| Formula | Space group | Functional | Result | experiment |
|---|---|---|---|---|
| Pd7ScAs2 | No. 139 | DFT-r2SCAN | As 4p orbital occupancy per atom 3.5; As 4p-band center vs. EF (occupied states) -5.01 eV | - |
| AgHg2InBr4 | P1 | r2SCAN+rVV10 | nearest-neighbour bond length d(In–Br) 2.49 Å; nearest-neighbour bond length d(Ag–Hg) 2.75 Å | - |
| spinel cadmium iron oxide | - | r2SCAN+U shifted to the HSE06 gap | RI (long-wavelength limit) 2.17; high-frequency dielectric constant ε∞ 4.72; n at 589 nm 2.28; νd 14; direct absorption onset at α = 1 μm⁻¹ 3.47 eV; theoretical blueshift of the absorption onset from the bandgap 0.08 eV | refractive index 2.39 (at 589 nm) |
| C32H30Si2 | No. 2 | r2SCAN+rVV10 | electron effective mass me* along the a direction 0.67 m0; effective mass of electrons at an angle of 7° to the crystallographic b axis 14 m0 | - |
| Ba2Pt6GaP | R-3m | DFT-r2SCAN | average Bader volume of Ba 25.0 Å³; average Bader volume of Pt 22.4 Å³; average Bader volume of Ga 13.3 Å³; average Bader volume of P 13.2 Å³ | - |
| Mo6V2Ta | No. 2 | DFT-r2SCAN | Ta 5d orbital occupancy per atom 4.0; Ta 5d-band center vs. EF (occupied states) -2.23 eV; V 3d orbital occupancy per atom 3.9; V 3d-band center vs. EF (occupied states) -1.51 eV; Mo 4d orbital occupancy per atom 5.2; Mo 4d-band center vs. EF (occupied states) -2.58 eV | - |
| YAgCsCl5 | No. 15 | r2SCAN+rVV10 | V/N 31.1 A^3/atom | - |
| Pb2As3O6Cl | Pnma | r2SCAN+rVV10 | theoretical energy gap 3.81 eV | - |
| Fe2NdBaO5 | No. 123 | r2SCAN+U | net moment of the non-4f electrons 0.00 μB per formula unit | - |
| RbK2US4 | P2/m | r2SCAN+rVV10 | net spin moment 0.00 Bohr magnetons per atom | - |
| VZn2O4 | No. 91 | r2SCAN+U | separation of the two highest valence bands in the VBM spin channel 0.10 eV | - |
| AlGa2Au4Ba | No. 166 | DFT-r2SCAN | formation energy per atom -0.45 eV atom⁻¹ | - |